We ran PBEsol+D3(BJ) on a (110)-oriented surface of cubic AgInBi (F-43m) (7.2-Å-thick slab) (remark: doubtful: it includes the strain energy of another functional's geometry) and found that its surface formation energy is 0.86 J m-2.
When the (110) surface of Y2PtAg (P4/mmm) (9.9 Å film) is calculated with HSEsol (remark: doubtful: it includes the strain energy of another functional's geometry), the surface formation energy is 1.11 J m-2.
We ran DFT-HSE06 on a (110)-oriented surface of tetragonal Ti3TaIn2 (P4/mmm) (9.3-Å-thick slab) (remark: doubtful: it includes the strain energy of another functional's geometry) and found that its surface formation energy is 1.88 J m-2.
When a (100)-oriented surface of orthorhombic Ta3W2Mo3 (Immm) (6.4-Å-thick slab) is calculated with EAM (force field), the surface formation energy is 2.62 J m-2.
When a (100)-oriented surface of monoclinic Mg2Ga2Al3 (C2/m) (9.5-Å-thick slab) is calculated with vdW-DF-cx (remark: doubtful: it includes the strain energy of another functional's geometry), the surface formation energy is 0.90 J m-2.
We ran DFT-PBEsol on a (110)-oriented surface of tetragonal TiW2CrN2 (P4mm) (4.2-Å-thick slab) and found that its surface formation energy is 2.30 J m-2.
When a (11-20)-oriented surface of rhombohedral CoNi2Cu (R-3m) (3.7-Å-thick slab) is calculated with PET-OMat-S (machine-learned potential), the surface formation energy is 2.27 J m-2.
We ran DFT-PBEsol on a (100)-oriented surface of monoclinic Sr2Pd2Bi3 (C2/m) (10.6-Å-thick slab) and found that its surface formation energy is 0.51 J m-2.
When the (11-20) surface of CsHSe (R3m) (14.0 Å film) is calculated with PET-OMat-S (machine-learned potential), the surface formation energy is 0.13 J m-2.
We ran DFT-HSE06 on a (001)-oriented surface of cubic W4AlSe8 (F-43m) (5.1-Å-thick slab) (remark: doubtful: it includes the strain energy of another functional's geometry) and found that its surface formation energy is 0.33 J m-2.
We ran DFT-HSE06 on a (100)-oriented surface of tetragonal BaAg3Sn (I4mm) (5.0-Å-thick slab) (remark: doubtful: it includes the strain energy of another functional's geometry) and found that its surface formation energy is 0.63 J m-2.
We ran SCAN+rVV10 on the (110) surface of CaIr2Sn2 (P4/nmm) (8.7 Å film) (remark: doubtful: it includes the strain energy of another functional's geometry) and found that its surface formation energy is 1.26 J m-2.
We ran r²SCAN+SOC on a (001)-oriented surface of tetragonal Pd2Au2Al (I4/mmm) (9.0-Å-thick slab) (remark: doubtful: it includes the strain energy of another functional's geometry) and found that its surface formation energy is 1.10 J m-2.
We ran CHGNet 0.3.0+D3(BJ) (machine-learned potential) on a (110)-oriented surface of vacancy-ordered double perovskite rubidium hexabromopalladate(IV) (Fm-3m) (3.6-Å-thick slab) and found that its surface formation energy is 0.24 J m-2.
When a (11-20)-oriented surface of trigonal Nb2CN (P3m1) (6.2-Å-thick slab) is calculated with DFT-PBEsol, the surface formation energy is 2.83 J m-2.
When a (010)-oriented surface of triclinic CsS3 (P-1) (9.1-Å-thick slab) is calculated with DFT-PBEsol, the surface formation energy is 0.10 J m-2.
When a (100)-oriented surface of monoclinic Cu2HfS3 (P2_1/m) (18.1-Å-thick slab) is calculated with PET-MAD-S 1.6+D3(BJ) (machine-learned potential), the surface formation energy is 0.54 J m-2.
We ran DFT-PBEsol on a (10-10)-oriented surface of hexagonal ZrIrP (P-62m) (11.0-Å-thick slab) and found that its surface formation energy is 2.34 J m-2.
When a (11-20)-oriented surface of hexagonal ScAl2 (P6/mmm) (6.7-Å-thick slab) is calculated with DFT-HSE06 (remark: doubtful: it includes the strain energy of another functional's geometry), the surface formation energy is 1.34 J m-2.
When the (100) surface of CaMnAsH (P4/nmm) (3.8 Å film) is calculated with DFT-HSE06 (remark: doubtful: it includes the strain energy of another functional's geometry), the surface formation energy is 0.76 J m-2.
We ran PET-OMat-S (machine-learned potential) on a (110)-oriented surface of tetragonal NiAu4Zn3 (P4/mmm) (8.8-Å-thick slab) and found that its surface formation energy is 0.78 J m-2.
We ran r²SCAN+SOC on the (001) surface of ZrGe3 (Cmcm) (5.7 Å film) (remark: doubtful: it includes the strain energy of another functional's geometry) and found that its surface formation energy is 1.14 J m-2.
When a (10-11)-oriented surface of rhombohedral Zn4Al (R-3m) (9.6-Å-thick slab) is calculated with DFT-r2SCAN, the surface formation energy is 0.85 J m-2.
We ran DFT-HSE06 on the (10-10) surface of La3RhAl3Sn2 (P-62m) (6.4 Å film) (remark: doubtful: it includes the strain energy of another functional's geometry) and found that its surface formation energy is 0.92 J m-2.
When a (001)-oriented surface of monoclinic TaNb6Mo2 (C2/m) (9.2-Å-thick slab) is calculated with PET-OMat-S (machine-learned potential), the surface formation energy is 2.26 J m-2.
We ran WC on the (010) surface of Au3GaSn (P21/m) (6.3 Å film) (remark: doubtful: it includes the strain energy of another functional's geometry) and found that its surface formation energy is 0.95 J m-2.
When the (11-20) surface of BaCaZn2Ge2 (P-3m1) (4.3 Å film) is calculated with DFT-PBEsol, the surface formation energy is 0.84 J m-2.
We ran DFT-r2SCAN on a (010)-oriented surface of monoclinic BaCaFeN2 (C2/m) (9.9-Å-thick slab) (remark: not the ground state) and found that its surface formation energy is 0.64 J m-2.
When a (010)-oriented surface of monoclinic Si2CGe (C2/m) (5.3-Å-thick slab) is calculated with DFT-HSE06 (remark: doubtful: it includes the strain energy of another functional's geometry), the surface formation energy is 0.95 J m-2.
When a (10-10)-oriented surface of hexagonal ScGaO3 (P6_3/mmc) (8.6-Å-thick slab) is calculated with SevenNet-0 (machine-learned potential), the surface formation energy is 0.70 J m-2.
When a (10-10)-oriented surface of hexagonal Mn2ZnC (P6_3/mmc) (4.9-Å-thick slab) is calculated with DFT-PBEsol, the surface formation energy is 2.42 J m-2.
When a (110)-oriented surface of tetragonal Y2RuNi (P4/mmm) (7.1-Å-thick slab) is calculated with DFT-PBEsol, the surface formation energy is 1.60 J m-2.